Simulation summary

Compound	Symmetry	System	Theory	Remark	Result
Co5CuGa4	P4/mmm	(110) surface, 8.0 Å film	HSE12s	doubtful	work function Φ 4.27 eV
InGa5BAs7	R3m	-	GGA-PBEsol	-	GH 40.58 GPa; E_VRH 102.2 GPa; stiffness matrix element C11 124.7 GPa; stiffness matrix element C12 44.87 GPa; stiffness matrix element C13 35.88 GPa
Cd2OS	I-42d	substitutional phosphorus impurity at the sulfur site, 12.5% P	r²SCAN	-	a-axis lattice constant 5.538 angstrom; unit-cell edge length c 10.70 angstrom; mean dopant-site bond length (CN = 4) 2.531 angstrom; volume change per atom 0.228 %
AgTiZr	I4mm	(110) face, 8.7 Å film	LDA	-	density of states within about 0.2 eV of the Fermi energy 1.390 states/eV per atom
CuGeP2	I-42d	-	BEEF-vdW	-	density of states within about 0.2 eV of the Fermi energy 0.511 states/eV per atom
RuNb3	Cmcm	(001) face, 4.5 Å film	r²SCAN	-	surface formation energy 2.47 J m⁻²
Sc2GeTe4	P-1	-	r2SCAN+SOC	-	theoretical bandgap energy 0.38 eV
Y2Pt6Si	R-3m	(0001) surface, 11.5 Å film	r2SCAN+SOC	-	density of states within about 0.2 eV of the Fermi energy 0.391 states/eV per atom
Ba3Al2Ge4	C2/m	-	GGA-PBEsol	without LO-TO splitting	top zone-centre optical mode 300 cm^-1
CoNiCu2	R3m	(11-20) surface, 6.2 Å film	HSE06	-	density of states within about 0.2 eV of the Fermi energy 0.256 states/eV per atom; spin polarization near EF -2.79 %; max. atomic spin moment ms 2.281 Bohr magnetons
Zr5Te4	I4/m	(001) face, 5.7 Å film	r2SCAN+SOC	doubtful: it includes the strain energy of another functional's geometry	surface formation energy 1.08 J m⁻²
Ga3PdRh2Sc3	P31m	neutral rhodium-on-gallium antisite, 27-atom cell, from the pure elements	r²SCAN	-	E_f 0.48 eV
SnIrHf	F-43m	-	vdW-DF-cx	doubtful: it includes the strain energy of another functional's geometry	heat of formation -0.71 eV/atom
Ni5ZrAs	P4/mmm	-	optB88-vdW	-	density of states within about 0.4 eV of the Fermi energy 0.429 states/eV per atom
NaICl2	R-3m	neutral Na vacancy, 28-atom cell	r2SCAN+D3(BJ)	-	theoretical widest gap in the density of states around EF 1.836 eV; theoretical energy gap between occupied and unoccupied states 0.000 eV
Al8Cu4La	Immm	neutral native aluminum interstitial, 26-atom cell	r²SCAN	doubtful: a label or description may not fit the structure that was computed	maximum host-atom displacement 2.507 angstrom
Zn3CuSc3Si2	P31m	substitutional gallium impurity at the silicon site, 1 in 6	r2SCAN+rVV10+SOC	doubtful: it includes the strain energy of another functional's geometry	ΔE_sub 0.30 eV
L12 Ni3Fe	Pm-3m	Pd substituting for Fe, 1 in 8	HSE06	-	density of states within about 0.4 eV of the Fermi energy 0.262 states/eV per atom; spin polarization near EF -18.41 %; net magnetic moment of the simulation cell (spin only) 42.93 Bohr magnetons; max. atomic spin moment ms 3.492 Bohr magnetons
Mg6SiCTe2	Fm-3m	-	revTPSS	-	conduction-band effective mass 0.31 m₀
Pb3Zn2S2Te3	Cm	-	PET-OMat-S (machine-learned potential)	-	wavenumber of the lowest-lying optical phonon at the Brillouin zone centre (negative if imaginary) 25.52 cm^-1
Nb2AsP	C2	neutral missing niobium atom (site 2 of 4), 36-atom cell, from the pure elements	AM05	doubtful: it includes the strain energy of another functional's geometry	E_f 4.46 eV
ZnHg2STe2	P3m1	-	GGA-PBEsol	-	bulk modulus K 49 GPa
Sn10Au4Ni	R-3m	-	MACE-MPA-0 (machine-learned potential)	-	wavenumber of the lowest-lying optical phonon at the Brillouin zone centre (negative if imaginary) 20.86 cm^-1
TlFe2Se2	I4/mmm	substitutional zinc impurity at the iron site, 1 in 10	MACE-MPA-0 (machine-learned potential)	-	ΔE_sub -0.21 eV